Computed values

[rev-vdW-DF2] Ti(CH3)Cl3* + SiI3* → Ti(CH3)Cl2* + SiClI3* over Si-terminated C49 TiSi2(021), with the axes ordered a < c < b (remark: DFT didn't follow the whole path): stretched Ti-Cl bond length in the TS geometry (bond breaking) = 2.25 Å, length of the forming Cl-Si bond in the transition state = 3.72 Å, rigid-slab imaginary frequency at the first-order saddle point, given as a positive number = 35 cm-1, Bader charge on the adsorbate in the transition state (net) = -0.38 e, zero-point vibrational energy correction to the forward reaction barrier = -0.01 eV